Computed values

crystal  symmetry  system  functional  remark  result
tetragonal Cu1 Mo2 Ru1  P4mm  (110) face, 4.5 Å thin film  HISS  doubtful: it includes the strain energy of another functional's geometry  surface energy 2.18 J/m²
tetragonal Al3 Pt2 Rh1  P4/mmm  (110) face, 4.1 Å thin film  PET-OMAD-S (machine-learned potential)  -  surface energy 1.66 J/m²
monoclinic Co2 Fe3 Mn2 Ni3  Pm  neutral Mn vacancy (next to 2 Co, 1 Fe, 3 Mn and 6 Ni), 30-atom cell, chemical potentials of the pure elements  r²SCAN  doubtful: it includes the strain energy of another functional's geometry  defect formation energy 0.46 eV
rhombohedral K1 N3  R$\bar{3}$m  (10$\bar{1}$0) face, 10.7 Å thin film  GGA-PBEsol  -  VBM depth below vacuum 3.83 eV